Calculations on a (001) slab of Lu3SeS [P4/nmm, no. 129] with r2SCAN+D4 yield an electron work function of 3.66 eV. Calculations on a (112) slab of GdMgSn [I4/mmm, no. 139] with r²SCAN yield an electron work function of 4.06 eV. Calculations on the (0001) surface of LiTa3C2S2 [R-3m] with r²SCAN yield an electron work function of 1.54 eV. Calculations on a (0001) slab of BaGdO2 [R-3m, no. 166] with r²SCAN yield an electron work function of 2.63 eV. With r²SCAN, we obtain for a (112) slab of LiFe2Ir4Ga [P4/mmm, no. 123] an electron work function of 4.81 eV. With r²SCAN, we obtain for a (21-31) slab of ThNi2Ir3 [P6/mmm, no. 191] (NSP calculation) an electron work function of 4.40 eV. With r²SCAN, we obtain for a (0001) slab of Zr3O2 [R-3c, no. 167] an electron work function of 4.10 eV. Calculations on a (12-32) slab of Y2RuIr3 [R-3m, no. 166] with r²SCAN yield an electron work function of 3.80 eV.